Calculated properties

## ZrSn3Se8 (P2/m), Al substituting for Sn (site 1 of 2), 1 in 9
HISS results
DOS near E_F (about ±0.4 eV): 0.350 states/eV per atom

## CuAl2O4 (Fddd), Ge_Cu center, 1-in-4 replacement
HSE06 results
remark: doubtful: the cells may differ in a second way, such as a distortion that only some of them made, so their differences needn't come from the stated change
DOS near E_F (about ±0.4 eV): 0.088 states/eV per atom

## Ni5B3 (Fmmm), Pt_Ni center (4-fold site), 1-in-20 replacement
r2SCAN results
DOS near E_F (about ±0.4 eV): 0.487 states/eV per atom

## Hf3Pb (P63/mmc)
LDA results
DOS near E_F (about ±0.4 eV): 0.859 states/eV per atom

## La2Au3Ga5 (P-4m2)
r²SCAN+D3(BJ) results
DOS near E_F (about ±0.4 eV): 0.435 states/eV per atom

## IrGe4 (P3121), Ti_Ir center, 1-in-6 replacement
HSE06 results
DOS near E_F (about ±0.4 eV): 0.254 states/eV per atom

## Ta5VSn2 (P-4m2), Mo_V center, 1-in-4 replacement
HSE06 results
DOS near E_F (about ±0.4 eV): 0.771 states/eV per atom

## LaRh2P2 (Cmme), Y_La center, 1-in-6 replacement
HSE06 results
DOS near E_F (about ±0.4 eV): 0.315 states/eV per atom